Simulation summary

Formula  Space group  Case  Functional  Result
Mg₄GeSiO₈  P3m1  uniaxial strain ε = -0.8% along [0001]  r2SCAN  lattice constant a 5.967 Å; lattice constant c 4.817 Å; density 3.644 g/cm³; mean distance to the nearest neighbour 1.799 Å; shortest distance from Si to its first shell of neighbours 1.621 Å; longest distance from Si to its first shell of neighbours 1.655 Å
cobalt gold nickel silicide (CoAuNi₂Si₄)  Pm  ε_biax = -1% in the (001) plane  PBEsol  lattice constant a 5.185 Å; lattice constant b 3.403 Å; lattice constant c 5.753 Å; density 7.944 g/cm³; mean distance to the nearest neighbour 2.288 Å; shortest distance from Au to its first shell of neighbours 2.397 Å
vanadium tantalum carbide (VTaC₂)  R3̄m  uniaxial strain ε = +0.75% along [0001]  PBE  lattice constant a 3.073 Å; lattice constant c 15.00 Å; density 10.39 g/cm³; mean distance to the nearest neighbour 2.153 Å; shortest distance from V to its first shell of neighbours 2.136 Å; longest distance from V to its first shell of neighbours 2.136 Å
lithium calcium aluminum phosphide (LiCaAlP₂)  Pmmm  ε_biax = -1.5% in the (001) plane  PBE  lattice constant a 3.759 Å; lattice constant b 4.936 Å; lattice constant c 6.445 Å; density 1.888 g/cm³; mean distance to the nearest neighbour 2.564 Å; shortest distance from Al to its first shell of neighbours 2.449 Å